Computed values

[vdW-DF-cx] fluorite-type SnO2 (Fm-3m): average DOS within approximately ±0.2 eV of the Fermi level = 0.023 states/eV per atom, shear modulus (VRH average) = 58.40 GPa, polycrystalline Young's modulus (Hill) = 158.9 GPa, elastic modulus C11 = 466.4 GPa, elastic modulus C12 = 51.08 GPa, elastic modulus C44 = 15.42 GPa [experiment: SnO2 (P42/mnm): shear modulus 101.7 GPa, Young's modulus 233 GPa]